DFT results

Within r2SCAN meta-GGA, Ce2HfNbN5 (space group #36) is found to have a nearest-neighbour bond length d(Nb–N) of 1.92 Å, a nearest-neighbour bond length d(Hf–N) of 2.13 Å and a nearest-neighbour bond length d(Ce–N) of 2.32 Å.